| Crystal | Symmetry | Method | Result |
|---|---|---|---|
| Y$_3$Cu$_4$P$_4$O$_2$ | I4/mmm, tetragonal | r2SCAN | mean Bader effective charge Q$_B$ of Y 2.02 e; mean Bader effective charge Q$_B$ of Cu 0.18 e; mean Bader effective charge Q$_B$ of P -0.99 e; mean Bader effective charge Q$_B$ of O -1.41 e |
| Ca$_2$Au$_2$In$_3$ | C2/m, monoclinic | r2SCAN | mean Bader effective charge Q$_B$ of Ca 1.40 e; mean Bader effective charge Q$_B$ of Au -1.36 e; mean Bader effective charge Q$_B$ of In -0.03 e |